Simulation summary

W$_{15}$Li (space group Cmmm), middle pair by HSE06 → mean density of states in a window of roughly ±0.4 eV centred on E$_{F}$ 0.366 states/eV per atom